Simulation summary

We ran r2SCAN meta-GGA on ordered HfSb₀.₅As₀.₅ [R3m] (remark: metallic, and in good metals electrons carry most of the heat) and found that its bulk over shear modulus is 1.83, its longitudinal sound speed is 4.42 km/s, its transverse sound speed is 2.48 km/s, its mean sound speed is 2.76 km/s, its Debye temperature is 295 K and its minimum lattice thermal conductivity is 0.67 W/(m K). When Ti₂PSe₂ [R-3m] is calculated with r²SCAN+rVV10 (remark: metallic, and in good metals electrons carry most of the heat), the bulk over shear modulus is 1.58, the longitudinal sound speed is 4.48 km/s, the transverse sound speed is 2.62 km/s, the mean sound speed is 2.91 km/s, the Debye temperature is 324 K and the minimum lattice thermal conductivity is 0.76 W/(m K). We ran r2SCAN meta-GGA on Ag₃Zn₂Al [P4/mmm] (remark: metallic, and in good metals electrons carry most of the heat) and found that its bulk over shear modulus is 3.69, its longitudinal sound speed is 4.20 km/s, its transverse sound speed is 1.87 km/s, its mean sound speed is 2.11 km/s, its Debye temperature is 251 K and its minimum lattice thermal conductivity is 0.71 W/(m K). When Ca₂Pd₄P₃ [I-4m2] is calculated with r2SCAN meta-GGA (remark: metallic, and in good metals electrons carry most of the heat), the bulk over shear modulus is 3.03, the longitudinal sound speed is 5.16 km/s, the transverse sound speed is 2.47 km/s, the mean sound speed is 2.77 km/s, the Debye temperature is 316 K and the minimum lattice thermal conductivity is 0.82 W/(m K). When ScIrPtGa [Pmmm] is calculated with r2SCAN meta-GGA (remark: metallic, and in good metals electrons carry most of the heat), the bulk over shear modulus is 2.68, the longitudinal sound speed is 4.61 km/s, the transverse sound speed is 2.30 km/s, the mean sound speed is 2.58 km/s, the Debye temperature is 308 K and the minimum lattice thermal conductivity is 0.82 W/(m K). We ran r2SCAN meta-GGA on Ba₅SrAu₅ [C2/m] (remark: metallic, and in good metals electrons carry most of the heat) and found that its bulk over shear modulus is 2.22, its longitudinal sound speed is 2.46 km/s, its transverse sound speed is 1.30 km/s, its mean sound speed is 1.46 km/s, its Debye temperature is 128 K and its minimum lattice thermal conductivity is 0.24 W/(m K). When C₇H₇IN₂O₃ [P-1] is calculated with r²SCAN+rVV10, the bulk over shear modulus is 2.26, the longitudinal sound speed is 3.27 km/s, the transverse sound speed is 1.72 km/s, the mean sound speed is 1.93 km/s, the Debye temperature is 260 K and the minimum lattice thermal conductivity is 0.77 W/(m K). When WCr₂Si₆ [C222] is calculated with r2SCAN meta-GGA, the bulk over shear modulus is 1.30, the longitudinal sound speed is 8.05 km/s, the transverse sound speed is 4.96 km/s, the mean sound speed is 5.47 km/s, the Debye temperature is 707 K and the minimum lattice thermal conductivity is 1.9 W/(m K).